Simulation summary

formula & space group & system & functional & remark & result \\
\hline
MnScAsO & P4/nmm, no. 129 & +0.5% (001) biaxial strain & HSE06 & - & electronic density of states near the Fermi level (within about 0.2 eV) 0.144 states/eV per atom; degree of spin polarisation around E$_{F}$ 15.89 %; largest local spin magnetic moment μ$_{spin}$ 4.395 Bohr magnetons; strain energy 0.413 meV atom⁻¹; average in-plane normal stress (+ tensile, − compressive) 0.863 GPa \\
AgHf & P4/nmm, no. 129 & - & PBEsol & - & electronic density of states near the Fermi level (within about 0.2 eV) 0.521 states/eV per atom; average Fermi velocity 4.786 10⁵ m/s; Hill shear modulus 58.73 GPa; VRH Young's modulus 153.6 GPa; elastic constant C$_{11}$ 179.0 GPa; elastic constant C$_{12}$ 112.0 GPa \\
platinum(II) sulfide (PtS) & R3m, no. 160 & - & rSCAN & - & electronic density of states near the Fermi level (within about 0.2 eV) 0.368 states/eV per atom \\
RuNi3Ge2 & P4mm & - & mBEEF & - & electronic density of states near the Fermi level (within about 0.2 eV) 0.810 states/eV per atom \\
ZnPt2Si2 & C2/m & - & HSE06 & - & electronic density of states near the Fermi level (within about 0.2 eV) 0.223 states/eV per atom; Hill shear modulus 68.59 GPa; VRH Young's modulus 180.2 GPa; isotropic Poisson ratio (VRH) 0.314; longitudinal wave speed c$_{L}$ in a polycrystal 4.878 km s⁻¹; polycrystalline transverse sound velocity 2.542 km s⁻¹ \\
Ir$_{3}$Nb & Pm$\bar{3}$m, no. 221 & +3% [111] uniaxial strain & r2SCAN & - & electronic density of states near the Fermi level (within about 0.2 eV) 0.362 states/eV per atom; average Fermi velocity 6.371 10⁵ m/s; strain energy 24.50 meV atom⁻¹; uniaxial stress σ (positive in tension) 17.18 GPa \\
GaLi$_{3}$ & Fm$\bar{3}$m, no. 225 & -3.6% (110) biaxial strain & HSE06 & - & electronic density of states near the Fermi level (within about 0.2 eV) 0.325 states/eV per atom; average Fermi velocity 9.682 10⁵ m/s; strain energy 9.121 meV atom⁻¹; average in-plane normal stress (+ tensile, − compressive) -2.992 GPa \\
Ir$_{3}$Pd$_{3}$GeSi$_{2}$ & P$\bar{6}$, no. 174 & - & PBEsol & - & electronic density of states near the Fermi level (within about 0.2 eV) 0.674 states/eV per atom; Hill shear modulus 62.82 GPa; VRH Young's modulus 172.8 GPa; elastic constant C$_{11}$ 326.6 GPa; elastic constant C$_{12}$ 229.5 GPa; elastic constant C$_{13}$ 186.4 GPa \\
Pt$_{2}$B & P6$_{3}$/mmc, no. 194 & - & rev-vdW-DF2 & - & electronic density of states near the Fermi level (within about 0.2 eV) 0.594 states/eV per atom \\
LaAgSi & I-4m2 & - & vdW-DF2 & - & electronic density of states near the Fermi level (within about 0.2 eV) 0.768 states/eV per atom \\
LiPtF6 & R-3 & - & r²SCAN+D3(BJ)+SOC & doubtful: the average over energy may be far from the value at the Fermi level itself, and can even change the other way & electronic density of states near the Fermi level (within about 0.2 eV) 0.704 states/eV per atom \\
Ni3Sn-type AlLa$_{3}$ & P6$_{3}$/mmc, no. 194 & - & MS0 & - & electronic density of states near the Fermi level (within about 0.2 eV) 1.025 states/eV per atom \\